crystal	space group	system	functional	average nearest-neighbor outward relaxation at the defect site [Å]	largest host-atom relaxation distance [Å]
TiNb₂Sr₃O₉	P3̄m1, #164	neutral missing Sr atom (site 1 of 2), 30 atoms/cell	DFT (PBEsol)	0.041	0.153
titania	Fd3̄m, #227	neutral missing Ti atom, 24 atoms/cell	DFT (PBE)	-0.008	0.025
ordered Sn₀.₂Si₀.₈C	P3m1, #156	neutral missing Si atom (site 3 of 4), 30 atoms/cell	DFT (PBEsol)	0.340	0.395
alpha-silicon nitride	-	neutral missing N atom (site 3 of 4), 28 atoms/cell	DFT (PBE)	-0.077	0.219